[r2SCAN] ilmenite NaBiO₃: energy of the next band above the CBM at the same k-point, relative to the CBM = 2.48 eV, smallest energy separation to the next band among states near the valence band maximum = 0.00 eV, effective hole mass m_h* along the direction of smallest mass = 10.38 m_0, highest hole effective mass in any crystal direction = 17.05 m_0, absolute VBM offset between spin channels = 0.00 eV, energy separation between the highest and second-highest valence bands at the VBM k-point = 0.12 eV
[r2SCAN] orthorhombic V₅Cr intermetallic (Cmmm) (remark: 46% if the elements aren't told apart): relative area of the most exposed facet family in the Wulff construction = 34 %
[r2SCAN] rhombohedral titanium nitride (Ti₃N) (R3̄c), Au at infinite dilution: Au solution energy E_sol = 1.74 eV, Au dissolution enthalpy under solute-saturated conditions = 3.29 eV, ΔV per Au atom = 0.8 Å³
[HSE06] GeSiTe3 (P-1): theoretical E_g = 1.82 eV